{"compound": "single gas-phase pair of neutral Li and Y atoms", "system": "for the lowest-energy unrestricted determinant found", "method": "scalar-relativistic r2SCAN", "net number of unpaired spins at a separation of 0.35 Å": 4, "net number of unpaired spins at a separation of 0.4 Å": 4, "net number of unpaired spins at a separation of 0.45 Å": 2, "net number of unpaired spins at a separation of 0.5 Å": 2, "net number of unpaired spins at a separation of 0.6 Å": 2, "net number of unpaired spins at a separation of 0.7 Å": 2}
{"compound": "gas-phase protolysis MoH2Cp2 + CH3OH → MoH2(CH3O)Cp + CpH", "method": "PW6B95-D3(BJ)//ωB97X-D3(BJ)", "remark": "the same calculation in ωB97M-V missed its lab check on activation energies", "activation enthalpy at 298 K relative to the separated reactants on the singlet surface [kJ/mol]": 169.9}
{"compound": "aqueous cleavage of the Si-O bond of Si(OH)3-OSi(OH)3 (a cluster model of SiO2) by water (helped by NH4⁺)", "system": "3 additional explicit H₂O, etchant at 1 mol L⁻¹, associative reaction path", "method": "ωB97M-V/C-PCM//B3LYP-D4", "remark": "this method missed its lab check", "Gibbs free energy of association of the separated reactants into the reactant complex at 25 °C [kJ/mol]": 6.2, "Gibbs energy change from the separated reactants to the first intermediate (adduct) at 25 °C [kJ/mol]": 63.4, "Gibbs energy ΔG of the 2nd intermediate (addition complex) relative to the infinitely separated reactants at 25 °C [kJ/mol]": 85.4, "relative Gibbs energy of the third transition state (hydrogen transfer, 25 °C, separated reactants = 0) [kJ/mol]": 84.5, "ΔG(separated reactants → adduct IM3) at 25 °C [kJ/mol]": 75.6, "Gibbs free energy of the fourth transition state (Si-O bond cleavage) relative to the separated reactants at 25 °C [kJ/mol]": 75.1}
{"compound": "the gas-phase protolysis WOCl4 + H2O2 → WO(OOH)Cl3 + HCl", "method": "r2SCAN-D4//ωB97X-D3(BJ)", "remark": "the same calculation in ωB97M-V missed its lab check on transition metals' reaction enthalpies", "ΔH_rxn at 298 K [kJ/mol]": -21.7}